Calculated properties

crystal & symmetry & theory & C$_{11}$ [GPa] & C$_{12}$ [GPa] & C$_{13}$ [GPa] & C$_{33}$ [GPa] & C$_{44}$ [GPa] & C$_{66}$ [GPa] \\
\hline
tetragonal In1 La1 Pd6 & P4/mmm & DFT-r2SCAN & 173 & 111 & 115 & 177 & 58.7 & 50.2 \\